Computed values

1. monoclinic Ba2Rh3O8 (space group C2/m): r2SCAN electron effective mass m_n* (density of states) 5.4 m₀, effective DOS N_c (T = 300 K) 3.1e+20 per cm³, energy separation to the next conduction band of the same spin 0.03 eV, valence-band hole effective mass 4.8 m₀, hole density-of-states effective mass 7.5 m₀, effective density of states at the valence band edge at room temperature 5.1e+20 per cm³
2. KScPuCl6 (space group P-31c): r²SCAN+rVV10 electron effective mass m_n* (density of states) 14 m₀, effective DOS N_c (T = 300 K) 1.3e+21 per cm³, energy separation to the next conduction band of the same spin 0.00 eV, E_CBM(opposite spin) − E_CBM 0.26 eV, valence-band hole effective mass 34 m₀, hole density-of-states effective mass 18 m₀
3. monoclinic K3Na2TlCl6 (space group C2/m): r²SCAN+rVV10 electron effective mass m_n* (density of states) 1.2 m₀, effective DOS N_c (T = 300 K) 3.2e+19 per cm³, gap to the next-higher conduction band 0.65 eV, valence-band hole effective mass 3.7 m₀, hole density-of-states effective mass 4.6 m₀, effective density of states at the valence band edge at room temperature 2.5e+20 per cm³
4. C5H7N3O2S (space group P21/c): r²SCAN+rVV10 electron effective mass m_n* (density of states) 6.1 m₀, effective DOS N_c (T = 300 K) 3.8e+20 per cm³, gap to the next-higher conduction band 0.00 eV, valence-band hole effective mass 6.3 m₀, hole density-of-states effective mass 4.6 m₀, effective density of states at the valence band edge at room temperature 2.5e+20 per cm³
5. monoclinic tantalum pentafluoride (TaF5) (space group C2/m): r²SCAN+rVV10 electron effective mass m_n* (density of states) 5.6 m₀, effective DOS N_c (T = 300 K) 3.3e+20 per cm³, gap to the next-higher conduction band 0.32 eV, valence-band hole effective mass 26 m₀, hole density-of-states effective mass 30 m₀, effective density of states at the valence band edge at room temperature 4.1e+21 per cm³
6. monoclinic Rb3SmBi2Te6 (space group C2/m): r²SCAN+rVV10 electron effective mass m_n* (density of states) 0.82 m₀, effective DOS N_c (T = 300 K) 1.9e+19 per cm³, gap to the next-higher conduction band 0.36 eV, valence-band hole effective mass 1.2 m₀, hole density-of-states effective mass 6.1 m₀, effective density of states at the valence band edge at room temperature 3.8e+20 per cm³
7. tetragonal BaSrS2 (space group P4/mmm): r²SCAN+rVV10 electron effective mass m_n* (density of states) 0.80 m₀, effective DOS N_c (T = 300 K) 1.8e+19 per cm³, gap to the next-higher conduction band 0.00 eV, valence-band hole effective mass 0.84 m₀, hole density-of-states effective mass 2.6 m₀, effective density of states at the valence band edge at room temperature 1e+20 per cm³
8. RbOsH2Cl8 (space group P-1): r²SCAN+rVV10 electron effective mass m_n* (density of states) 14 m₀, effective DOS N_c (T = 300 K) 1.3e+21 per cm³, energy separation to the next conduction band of the same spin 0.05 eV, valence-band hole effective mass 8.4 m₀, hole density-of-states effective mass 9.3 m₀, effective density of states at the valence band edge at room temperature 7.1e+20 per cm³